First-principles data

Compound; Symmetry; Functional; Directionally averaged hole effective mass (harmonic mean) [mₑ]
Cd2SiGePAs3; P1; WC; 0.077
LiLaRhSb; F-43m; r²SCAN; 0.274